DFT results

| Crystal | System | Theory | Remark | Smallest projectile–Mo internuclear distance during the collision [angstrom] | Smallest projectile–S internuclear distance during the collision [angstrom] | Highest recoil energy among the slab's sulfur atoms [eV] | Highest recoil energy among the slab's molybdenum atoms [eV] |
|---|---|---|---|---|---|---|---|
| MoS$_{2}$ monolayer | one impact of a neutral 75 eV Ar atom, incident along the normal, aimed at a point 0.1 Å from the middle of the widest gap between the top atoms, on a line that passes 1.73 Å from S at the top and 1.87 Å from S at the top, slab at 0 K | r²SCAN molecular dynamics | one trajectory, not a mean | 1.86 | 1.84 | 2.51 | 1.49 |